crystal; space group; theory; calculated smallest valence-to-conduction band separation at the same k-point [eV]
Co4O5; C2/m; r2SCAN+U; 1.24
AlTiBO5; P21; HSE06; 4.59